Calculated properties

We ran rigid-ion Morse (force field) on Mg2GeSi2O8 (space group C2/m) and found that its volume per atom is 10.5 Å3/atom.
When Hf2TiSnTe8 (space group P2/m) is calculated with r²SCAN+D3(BJ), the volume per atom is 30.6 Å3/atom.
When Rb2LiRhBr6 (space group P-3m1) is calculated with HSE06, the volume per atom is 31.4 Å3/atom.
When Ag2HgSnS2Se2 (space group P1) is calculated with r2SCAN, the volume per atom is 26.4 Å3/atom.
We ran MACE-MPA-0+D3(BJ) (machine-learned potential) on TiCl2 (space group Fmm2, orthorhombic) (remark: doubtful: it relaxed to a cell whose proportions differ from the given one's by over 8%) and found that its volume per atom is 20.8 Å3/atom.
We ran PBEsol on TaNb2Mo3 (space group Cmmm) and found that its volume per atom is 16.3 Å3/atom.
When HfPdGe (space group Pnma, orthorhombic) is calculated with PBEsol, the volume per atom is 16.4 Å3/atom.
We ran PBEsol on SnGe4Se3Te2 (space group I4mm) and found that its volume per atom is 24.7 Å3/atom.